First-principles data

PBE0-D3(BJ) predicts that gaseous SiHF3 has a Si-F bond distance of 1.57 angstrom and a Si-H bond distance of 1.46 angstrom.
unimolecular rate theory on PBE0-D3(BJ) predicts that gaseous Al(N(CH3)2)2(EtCp) (10 Pa in 100 Pa of N2) (remark: the same calculation in ωB97M-V missed its lab check on main-group rates) has an upper-limit log10 k_tot (k_tot in s⁻¹), single-step unimolecular dissociation, all channels, 100 °C of -7.6, an upper-limit log10 k_tot (k_tot in s⁻¹), single-step unimolecular dissociation, all channels, 200 °C of -3.2, an upper-limit log10 k_tot (k_tot in s⁻¹), single-step unimolecular dissociation, all channels, 300 °C of -0.3, an upper-limit log10 k_tot (k_tot in s⁻¹), single-step unimolecular dissociation, all channels, 400 °C of 2.0 and a temperature at which the maximum estimate of the total one-step unimolecular dissociation rate reaches 0.01 s⁻¹ of 240 °C.
LAK on r2SCAN geometries gives an O atom (neighbours Ga at 2.02 Å (which has 5 O), In at 2.05 Å (4 O), In at 2.10 Å (5 O); 2.67 Å from the defect) at an O vacancy (charge +1; the missing O was bonded to 4 In; nearest metals In at 1.9 Å, In at 2.1 Å, In at 2.3 Å, In at 2.5 Å and Ga at 3.4 Å) in a-In-Ga-O (cation ratio In:Ga = 2:1) (remark: a learned potential made the glass; it may ionize in a larger cell; this form is never the stable one in HSE06) a s-projected atomic spin population (PAW sphere) of 0.007 electrons and a p-projected spin density integrated over the atomic PAW sphere of 0.071 electrons.
DD-PBE0 on HSE06 geometries predicts that Cr substituting for Ga in ZnGaInO4 (space group P2/m) (Ga and Zn ordered in rows, charge +1, spin 1, about Cs symmetry, nucleus: In with 6 O at 2.16 to 2.27 Å, 3.61 Å from the atom with the most spin) (remark: the isotropic part lacks core polarization) has a Fermi contact hyperfine parameter a of ¹¹⁵In of 13.9 MHz and a b(¹¹⁵In) (A∥ = a + 2b) of 1.28 MHz.